Calculations on Sr3Bi2 (R-3c) with MS1 yield an electron effective mass of 0.13 m_e.
Calculations on Ga3 S1 Se2 (P3m1) (-1.5% biaxial strain in the (0001) plane) with HSE06+D3 yield an electron effective mass of 0.52 m_e.
With DFT (r2SCAN), we obtain for Yb2O2S (P-3m1) (at 3 GPa) an electron effective mass of 0.65 m_e.
With optB88-vdW, we obtain for B2 H12 N2 Si2 (P2₁/c) an electron effective mass of 0.94 m_e.
Calculations on Ag2 Al1 Ga1 Se4 (I4̄) (+1.6% biaxial strain in the (001) plane, other dimensions held) with DFT (r2SCAN) yield an electron effective mass of 0.13 m_e.
Calculations on CO₂ phase III with HISS yield an electron effective mass of 0.71 m_e.
Calculations on C1 F3 I1 (Cmce) (at 1 GPa) with rVV10 (remark: doubtful: the result may have an error that comes from the set-up or the analysis) yield an electron effective mass of 7.29 m_e.
Calculations on RbK4CuSb2 (R-3m) with DFT (r2SCAN) yield an electron effective mass of 0.22 m_e.
Calculations on Al1 As1 S1 Si1 (P3m1) (+0.5% biaxial strain in the (0001) plane) with rev-vdW-DF2 yield an electron effective mass of 0.50 m_e.
With hybrid DFT (HSE06), we obtain for Al1 Cu1 Te2 (I4̄2d) (-1.5% biaxial strain in the (001) plane) an electron effective mass of 0.15 m_e.
Calculations on Ga2 Li2 S6 Si1 (Cc) with LMBJ yield an electron effective mass of 0.60 m_e.
Calculations on Cl2 Ga1 I2 Y1 (P1̄) (+2% biaxial strain in the (001) plane) with vdW-DF (remark: doubtful) yield an electron effective mass of 1.33 m_e.
Calculations on CaAl2S4 (I422) (+1.6% uniaxial strain along [100]) with DFT (PBEsol) yield an electron effective mass of 0.49 m_e.
With DFT (PBEsol), we obtain for orthorhombic Ba₂In₂O₅ (-2% uniaxial strain along [010]) an electron effective mass of 0.25 m_e.
Calculations on Zn4AlGaO7 (P63/mmc) (-3% biaxial strain in the (0001) plane) with DFT (r2SCAN) yield an electron effective mass of 0.26 m_e.
Calculations on C₄H₇BrINTe₂ (Cc) (at 3 GPa) with DFT (LDA) yield an electron effective mass of 1.62 m_e.